Simulation summary

Within r2SCAN+rVV10, Ca2 Cu1 Ni1 in R3m is found to have an interband imaginary permittivity ε″ at 0.5 eV of 53, an interband imaginary permittivity ε″ at 0.75 eV of 30, an interband imaginary permittivity ε″ at 1 eV of 21, an interband imaginary permittivity ε″ at 1.25 eV of 14, an interband imaginary permittivity ε″ at 1.5 eV of 11 and an interband imaginary permittivity ε″ at 2 eV of 9.0.
Within r2SCAN, SrZn2Ga2 in I4/mmm is found to have an interband imaginary permittivity ε″ at 0.5 eV of 33, an interband imaginary permittivity ε″ at 0.75 eV of 20, an interband imaginary permittivity ε″ at 1 eV of 13, an interband imaginary permittivity ε″ at 1.25 eV of 13, an interband imaginary permittivity ε″ at 1.5 eV of 14 and an interband imaginary permittivity ε″ at 2 eV of 12.
Y2NiIrZn in Imm2 was studied in r2SCAN, where its interband imaginary permittivity ε″ at 3 eV equals 13 and its interband imaginary permittivity ε″ at 5 eV equals 6.8.
Au2 Ba3 P4 in C2/m was studied in r2SCAN+rVV10, where its interband imaginary permittivity ε″ at 3 eV equals 8.9 and its interband imaginary permittivity ε″ at 5 eV equals 6.6.
Sr2Ga5Al3 in Ibam was studied in r2SCAN, where its interband imaginary permittivity ε″ at 3 eV equals 23 and its interband imaginary permittivity ε″ at 5 eV equals 4.6.
Hf3Zn2 in P4/mmm was studied in r2SCAN, where its interband imaginary permittivity ε″ at 0.5 eV equals 40, its interband imaginary permittivity ε″ at 0.75 eV equals 40, its interband imaginary permittivity ε″ at 1 eV equals 41, its interband imaginary permittivity ε″ at 1.25 eV equals 26, its interband imaginary permittivity ε″ at 1.5 eV equals 23 and its interband imaginary permittivity ε″ at 2 eV equals 23.
Al2 Au1 Pd1 Ti2 in P-6m2 was studied in r2SCAN, where its interband imaginary permittivity ε″ at 0.5 eV equals 33, its interband imaginary permittivity ε″ at 0.75 eV equals 33, its interband imaginary permittivity ε″ at 1 eV equals 33, its interband imaginary permittivity ε″ at 1.25 eV equals 27, its interband imaginary permittivity ε″ at 1.5 eV equals 23 and its interband imaginary permittivity ε″ at 2 eV equals 20.
Cu1 Hf2 Ti1 in P4/mmm was studied in r2SCAN, where its interband imaginary permittivity ε″ at 3 eV equals 12 and its interband imaginary permittivity ε″ at 5 eV equals 8.9.